When wurtzite ZnO alloyed with Cd at 33.3% of the cation sites (zero pressure, one Zn<sub>32</sub>Cd<sub>16</sub>O<sub>48</sub> SQS) is calculated with HSE06 (remark: this method missed its lab check), the theoretical E<sub>gap</sub> (counting any defect levels) is 1.9 eV.
We ran ωB97M-V/SMD//B3LYP-D4 on OH⁻-induced Si–Si cleavage of SiH<sub>2</sub>F-SiH<sub>3</sub> in water (cluster model for Si) (associative pathway, 3 additional explicit waters, etchant concentration 1 mol/L) (remark: this method missed its lab check; no saddle was found, so a constrained structure stands in for it; in ωB97M-V/SMD it lies below a neighboring minimum, so is no barrier from that side) and found that its first transition-state free energy with respect to infinitely separated reactants (silicon–oxygen bond formation and hydrogen transfer, 25 °C) is 31.7 kJ mol⁻¹.
When the point defect Sn<sub>Ge</sub> in zinc blende Si<sub>0.5</sub>Ge<sub>0.5</sub> (an ordered alloy, charge 0, atom: Si with 3 Ge at 2.39 Å and 1 Sn at 2.54 Å, 2.5 Å from the defect) is calculated with HSE06 ΔSCF on r2SCAN geometries (remark: such values missed their lab check; metastable, as the same atoms form a lower defect; one k-point can split like atoms by about 0.3 eV; the frozen core may make Si's shifts 10 to 20% too large), the Si 2p core-level shift (CLS) referenced to the ideal bulk crystal is -0.17 eV.
We ran DLPNO-CCSD(T)/CBS//B3LYP-D4 plus ωB97M-V/SMD solvation with no outer waters and a literature proton hydration energy on the dissociation equilibrium [In(C<sub>3</sub>H<sub>3</sub>O<sub>4</sub>)(H<sub>2</sub>O)<sub>5</sub>]²⁺ ⇄ H⁺ + [In(C<sub>3</sub>H<sub>2</sub>O<sub>4</sub>)(H<sub>2</sub>O)<sub>4</sub>]⁺ + H<sub>2</sub>O in aqueous medium (ligand, in any protonation state: malonate) (remark: the same calculation in ωB97M-V/SMD missed its lab check; the method's mean absolute error on like measurements is 4.4 log units) and found that its acidity constant pK_a at 25 °C is -2.3.
When the formation of [Zn(C<sub>3</sub>H<sub>4</sub>N<sub>2</sub>)(OH)(H<sub>2</sub>O)<sub>3</sub>]⁺ from [Zn(H<sub>2</sub>O)<sub>6</sub>]²⁺ and C<sub>3</sub>H<sub>3</sub>N<sub>2</sub>⁻ with release of 2 H<sub>2</sub>O in aqueous solution (ligand, in any protonation state: pyrazole) is calculated with PBE0-D3(BJ)/SMD//B3LYP-D4 with no outer waters (remark: the same calculation in ωB97M-V/SMD missed its lab check; the method's mean absolute error on like measurements is 8.8 log units), the common logarithm of the equilibrium binding constant at 25 °C is 14.8.
When a C atom (bonded to H, O and 2 C) of intact adsorbed AlMe2(OiPr) on amorphous SiO<sub>2</sub> surface with OH at an areal density of 4.1 nm⁻² (coverage = 0.69/nm2) is calculated with HSE06 ΔSCF on r2SCAN+rVV10 geometries (remark: its lab check passed, but had no case like this; one small patch, and a learned potential made the glass; the surface is metastable, as it has a lower form; at best metastable, as a reacted form is lower), the C 1s core-level binding energy (CLBE, from the surface's pre-adsorption vacuum level, aligned to one measured peak) is 292.84 eV.
When a C atom (bonded to 2 H, and to 2 Si of the surface) of intact adsorbed CH2 on Si(100)-(2×1), with one H on each dimer atom (coverage 0.85 per nm²) is calculated with r2SCAN on r2SCAN+rVV10 geometries (remark: at best metastable, as a reacted form is lower; a bond of the surface opens), the C Bader charge (ground state) is -1.17 e, the net Bader charge of the core-ionized carbon atom, core-hole charge included is -1.62 e and the Bader electrons gained by the adsorbate upon core-hole creation (overestimates the charge transfer) is 0.53.
When an In dangling bond (backed by two P and one O) with added H near the interface of Al2O3 on In-terminated InP(001) (0.4 Å into the InP from interface 1, the upper cation-terminated (001) face of InP against Al2O3) is calculated with HSE06 (remark: one site in one model), the total spin moment in charge state 0 is 0.00 μB.
When the point defect Vac<sub>O</sub> in monoclinic ordered Hf<sub>0.5</sub>Zr<sub>0.5</sub>O<sub>2</sub> [#7] (on the O sublattice with 2 Hf and 1 Zr neighbours, average bond length 2.11 Å, total magnetization 0 μB for q = +2 and 1 μB for q = +1) is calculated with HISS (remark: such barriers missed their lab check, and real ones can be far lower), the electron capture barrier E<sub>b</sub> (classical, CCD, initial charge state q = +2) is 0.17 eV and the Marcus barrier for conduction-band electron capture by the +2 charge state is 0.14 eV.
We ran LDA on layered hexagonal (held flat) GaN with Nd on 8.33% of the cation sites (stress-free, one quasi-random Ga44Nd4N48 cell) (remark: not checked against measurements) and found that its a-axis lattice constant is 3.353 Å and its c-axis lattice parameter is 4.712 Å.
When a Zn atom (neighbours O at 1.89, 1.94, 1.99 and 2.02 Å; nearest metal Ga at 3.05 Å; 3.98 Å from the defect) at an O vacancy (charge +2; the missing O was bonded to 3 In and 1 Zn; nearest metals Zn at 2.1 Å, In at 2.5 Å, In at 2.8 Å, In at 2.9 Å and Zn at 3.2 Å) in amorphous In-Ga-Zn oxide (In:Ga:Zn = 5:1:3) is calculated with HSE06 on r2SCAN geometries (remark: such values missed their lab check; a learned potential made the glass; includes a lasting rearrangement of the glass; the sign means little, as η is near 1), the ⁶⁷Zn quadrupolar coupling constant C_Q is -19.2 MHz and the asymmetry parameter of the nuclear quadrupole interaction is 0.90.
When SiH<sub>2</sub>Cl<sub>2</sub> on unpassivated, bare W(110) (associative (non-dissociative) adsorption at 0.88 nm⁻²) is calculated with vdW-DF2 (remark: at best metastable, as a reacted form is lower in r2SCAN+rVV10), the shortest Si_ads–W_surf bond distance is 2.57 Å.